Crystal & Space group & Functional & Remark & Calculated minimum direct band gap [eV] \\
\hline
NaK2PO4 & I-4, #82 & r2SCAN & - & 4.99 \\
HoSeF & Pnma, #62 & HSE06 & 4f levels left out & 4.19 \\